Calculated properties

Within HSE06, the (010) surface of Sc<sub>2</sub>PdCuAl<sub>4</sub> (Amm2, #38) (10.3 Å film) is found to have a density of states within about 0.2 eV of the Fermi energy of 0.307 states/eV per atom. Within PET-OMat-S+D3(BJ) (machine-learned potential), ScCl3 (R-3) is found to have a formation energy of -2.4 eV/atom. When it is measured, the formation enthalpy is -922 kJ/mol (298 K). Within HSE06, BaZn<sub>2</sub>Al<sub>2</sub>Ga<sub>3</sub> (Cm, #8) is found to have a density of states within about 0.4 eV of the Fermi energy of 0.220 states/eV per atom. The (11-20) surface of Ti4N3 (R-3m) (5.9 Å film) was studied in HSE06, where its calculated band gap equals 0.0 eV. Within r²SCAN+SOC, Ta<sub>3</sub>Nb<sub>4</sub>N<sub>7</sub> (Amm2, #38) (remark: doubtful: it includes the strain energy of another functional's geometry) is found to have a formation energy of -1.3 eV/atom. Within r²SCAN, HfRuCoAl (Imm2, #44) is found to have a mean atomic volume of 14 Å³/atom. Within SevenNet-0 (machine-learned potential), Ir<sub>5</sub>RhAl<sub>6</sub> (Cmmm, #65) is found to have a Hill-averaged shear modulus G<sub>H</sub> of 35.65 GPa, a VRH-averaged elastic modulus E of 101.7 GPa, a Poisson's ratio ν<sub>H</sub> in the Hill approximation of 0.426, a longitudinal sound speed in the polycrystalline material of 4.731 km/s, a shear sound speed (polycrystalline) of 1.698 km/s and a Debye temperature from elastic constants of 239.9 K. Within MACE-MPA-0 (machine-learned potential), MnSn<sub>4</sub>Te<sub>4</sub>Se (I4, #79) is found to have a bulk elastic modulus of 38 GPa. Within r²SCAN, In<sub>5</sub>GaAs<sub>4</sub>Sb<sub>2</sub> (Pmm2, #25) is found to have a unit cell dimension a of 4.370 Å, a lattice parameter b of 4.381 Å and a c of 18.59 Å. Within GW (G0W0@PBEsol), rutile TiO<sub>2</sub> (P4<sub>2</sub>/mnm, #136) is found to have a calculated band gap of 3.4 eV. In the lab, it shows a band gap of 3.09 eV (rutile, catalyst powder, 3 m2/g). Within HSE12s, a sheet of CdBr<sub>2</sub> (R-3m, #166) (3 layers) is found to have a calculated band gap of 4.4 eV. Hf<sub>4</sub>AuGeN<sub>2</sub> (P-6m2, #187) was studied in PBEsol, where its mean atomic volume equals 15 Å³/atom. V<sub>8</sub>Sn (I4/mmm, #139) was studied in HSE06, where its calculated band gap equals 0.0 eV. Within r²SCAN, MnCr<sub>2</sub>WO<sub>8</sub> (Cmmm, #65) is found to have a net magnetization of 0.8 μB per atom. Within PBEsol, a (0001) film of Li (about 15 Å thick, with Mg for the outermost Li) is found to have a density of states within about 0.2 eV of the Fermi energy of 0.528 states/eV per atom. Within MACE-MPA-0 (machine-learned potential), a neutral V<sub>Ni</sub> center (12-fold site) in ZrNi<sub>12</sub> (I4/mmm, #139) (26-atom cell, Zr-rich) is found to have a formation energy E<sub>f</sub> of 1.2 eV. The (100) surface of Ir<sub>4</sub>Al (I4/m, #87) (9.0 Å film) was studied in HSE06, where its workfunction equals 4.8 eV. The (010) surface of Rh2O3 (Pbcn) (7.7 Å film) was studied in HSE06, where its ionization potential equals 5.9 eV. A neutral Cd<sub>Mg</sub> center in Mg<sub>2</sub>CdZn<sub>2</sub>O<sub>5</sub> (R-3m, #166) (40-atom cell, from the pure elements) was studied in PBEsol, where its formation energy E<sub>f</sub> equals 3.9 eV. Within PBEsol, the (0001) surface of TiZn<sub>6</sub> (R-3m, #166) (13.8 Å film) is found to have a surface formation energy of 1.2 J m⁻². Within PBEsol, a (11-20) film of Pt<sub>2</sub>NiAg (about 8 Å thick) is found to have a density of states within about 0.2 eV of the Fermi energy of 1.370 states/eV per atom, an electron spin polarization in an energy window around E<sub>F</sub> of -51.72 % and a largest local magnetic moment (spin contribution) of 0.918 Bohr magnetons. Within HSE12s, the (10-11) surface of Sc<sub>4</sub>S (R-3m, #166) (8.8 Å film) (remark: doubtful: the cells may differ in a second way, such as a distortion that only some of them made, so their differences needn't come from the stated change) is found to have a density of states within about 0.2 eV of the Fermi energy of 0.957 states/eV per atom. The (010) surface of InAl<sub>2</sub>P<sub>2</sub>As (Cm, #8) (10.0 Å film) was studied in HSE06, where its calculated band gap equals 1.7 eV. Within HSE06, the (11-20) surface of CsNaCd<sub>2</sub>Sb<sub>2</sub> (P-3m1, #164) (12.1 Å film) is found to have a calculated band gap of 1.0 eV.